DFT results

* ordered Zr0.5Hf0.5N (Pmmn): DFT (PBE) density of states within about 0.2 eV of the Fermi energy 0.270 states/eV per atom
* ordered Sn0.5Ge2Si0.5N4 (R3m): DFT-LDA CBM effective mass 0.22 m_0
* ordered In0.5Ga1.5BAs3 (P3m1): DFT (PBEsol) average volume per atom 20.4 Å3/atom
* WSeTe (P-3m1), (0001) plane strained biaxially by -1%: rev-vdW-DF2 E_strain 2.797 meV per atom, direction-averaged in-plane stress σ_ip (positive for tension) -1.926 GPa